[DFT (PBE)] Hf1 O6 Sr2 Zr1 [P4/m, #83], at the lattice parameters of Sr2HfTiO6: mean distance to the nearest neighbour = 2.147 Å, mean distance from the Zr site to its 6 nearest neighbours = 2.059 Å
[DFT (PBEsol)] Hg5SSe4 [R3m], +2% uniaxial strain along [0001], other dimensions held: mean distance to the nearest neighbour = 2.643 Å, shortest distance from Se to its first shell of neighbours = 2.668 Å, longest distance from Se to its first shell of neighbours = 2.691 Å
[DFT (PBE)] Au1 Rb1 Se1 [Cmcm, #63], +1.5% shear deformation between [001] and [010]: mean distance to the nearest neighbour = 2.803 Å, shortest distance from Rb to its first shell of neighbours = 3.509 Å, longest distance from Rb to its first shell of neighbours = 4.319 Å
[r2SCAN meta-GGA] As1 Ca4 O3 Rb1 [P-6m2, #187], at the lattice parameters of KCa4AsO3: mean distance to the nearest neighbour = 2.379 Å, mean distance from the Rb site to its 12 nearest neighbours = 3.147 Å
[DFT (PBEsol)] C, two-dimensional (2D) nanosheet, biaxially strained in plane by -1.5%: mean distance to the nearest neighbour = 1.399 Å, height between the outermost atoms = 0.000 Å, shortest distance from C to its first shell of neighbours = 1.399 Å, longest distance from C to its first shell of neighbours = 1.399 Å
[r2SCAN meta-GGA] Ga1 O3 Sc1 [Cm, #8], at the lattice parameters of ScAlO3: mean distance to the nearest neighbour = 1.920 Å, mean distance from the Ga site to its first shell of neighbours = 1.946 Å
[DFT (PBE)] Ga1 H1 Sn1 Sr1 [P3m1, #156] (remark: doubtful): mean distance to the nearest neighbour = 2.202 Å
[r2SCAN+D3(BJ)] Hf1 S4 Ti1 [P-3m1, #164], biaxially strained by +2% in the (0001) plane, cell otherwise fixed: mean distance to the nearest neighbour = 2.496 Å, shortest distance from Hf to its first shell of neighbours = 2.529 Å, longest distance from Hf to its first shell of neighbours = 2.529 Å
[DFT (PBE)] Mo1 Se2, two-dimensional (2D) nanosheet, +2.4% in-plane uniaxial strain perpendicular to the shortest lattice vector, other dimensions fixed: mean distance to the nearest neighbour = 2.546 Å, height between the outermost atoms = 3.312 Å, shortest distance from Se to its first shell of neighbours = 2.546 Å, longest distance from Se to its first shell of neighbours = 2.562 Å
[DFT (PBEsol)] As2 Ga6 P1 Sb3 [Pm, #6], ε = +1% along [010], all other strain components zero: mean distance to the nearest neighbour = 2.477 Å, shortest distance from P to its first shell of neighbours = 2.352 Å, longest distance from P to its first shell of neighbours = 2.481 Å
[DFT (PBE)] Cu4 Rb1 S3 [P4/mmm, #123], +3.6% shear deformation between [110] and [001]: mean distance to the nearest neighbour = 2.470 Å, shortest distance from Rb to its first shell of neighbours = 3.386 Å, longest distance from Rb to its first shell of neighbours = 3.950 Å
[DFT (PBE)] Cu1 O2 Pb1, two-dimensional (2D) nanosheet: mean distance to the nearest neighbour = 2.062 Å, height between the outermost atoms = 1.623 Å, lattice constant a = 3.887 Å, mean distance from the Cu site to its 4 nearest neighbours = 1.973 Å
[DFT (PBE)] Al2 Ca1 Si2 [P-3m1, #164], biaxially strained by +3% in the (0001) plane, cell otherwise fixed: mean distance to the nearest neighbour = 2.679 Å, shortest distance from Si to its first shell of neighbours = 2.572 Å, longest distance from Si to its first shell of neighbours = 2.605 Å
[DFT (PBE)] Ru1 Si1 V1 [P-62m, #189], at the lattice parameters of MoRuSi: mean distance to the nearest neighbour = 2.471 Å, mean distance from the V site to its 15 nearest neighbours = 2.907 Å
[DFT (PBE)] Cr2 Gd1 K1 O6 [P4/mmm, #123], biaxially strained by -4.5% in the (001) plane, cell otherwise fixed: mean distance to the nearest neighbour = 1.988 Å, shortest distance from Cr to its first shell of neighbours = 1.801 Å, longest distance from Cr to its first shell of neighbours = 1.924 Å
[PBE+D3(BJ)] BiTaSe4 [P-6m2], +1.5% biaxial strain in the (0001) plane, other dimensions held: mean distance to the nearest neighbour = 2.762 Å, shortest distance from Bi to its first shell of neighbours = 2.881 Å, longest distance from Bi to its first shell of neighbours = 2.881 Å
[r2SCAN meta-GGA] Ge3 O8 Si1 [P2, #3], biaxially strained by +1% in the (001) plane, cell otherwise fixed: mean distance to the nearest neighbour = 1.831 Å, shortest distance from Ge to its first shell of neighbours = 1.853 Å, longest distance from Ge to its first shell of neighbours = 1.983 Å
[DFT (PBEsol)] Ag2 Al3 Y1 [P6/mmm, #191], at the lattice parameters of YNi2Al3: mean distance to the nearest neighbour = 2.540 Å, mean distance from the Ag site to its 6 nearest neighbours = 2.473 Å
[DFT (PBE)] Mg2Zn4SSe5 [P3m1], +1.6% biaxial strain in the (0001) plane, other dimensions held: mean distance to the nearest neighbour = 2.497 Å, shortest distance from Mg to its first shell of neighbours = 2.564 Å, longest distance from Mg to its first shell of neighbours = 2.622 Å
[DFT (PBEsol)] O9 Sr3 Ti1 Zr2 [Cmmm, #65], +1.5% shear deformation between [010] and [100]: mean distance to the nearest neighbour = 2.119 Å, shortest distance from Ti to its first shell of neighbours = 1.920 Å, longest distance from Ti to its first shell of neighbours = 2.023 Å
[DFT (PBE)] Mo3 Nb2 S12 V1, two-dimensional (2D) nanosheet, biaxially strained in plane by +1.5%: mean distance to the nearest neighbour = 2.415 Å, height between the outermost atoms = 3.105 Å, shortest distance from V to its first shell of neighbours = 2.372 Å, longest distance from V to its first shell of neighbours = 2.408 Å
[DFT (PBE)] In1 N1 Pb2 [P6_3/mmc, #194], at the lattice parameters of InSn2N: mean distance to the nearest neighbour = 2.685 Å, mean distance from the Pb site to its 3 nearest neighbours = 2.469 Å
[DFT (PBE)] N6 Nb2 V3 Zr1 [P3m1, #156], ε = +2% along [0001], all other strain components zero: mean distance to the nearest neighbour = 2.151 Å, shortest distance from N to its first shell of neighbours = 2.086 Å, longest distance from N to its first shell of neighbours = 2.536 Å
[DFT (PBE)] Al3 In3 N8 Sc2 [Cmm2, #35], +0.75% shear deformation between [100] and [001]: mean distance to the nearest neighbour = 2.016 Å, shortest distance from In to its first shell of neighbours = 2.163 Å, longest distance from In to its first shell of neighbours = 2.187 Å